First-principles data

Within r2SCAN, HfB2 in P6/mmm (AlB2-type structure, in tension along [2-1-10], other stresses relaxed) is found to have a Young's modulus (at small strain) of 586 GPa.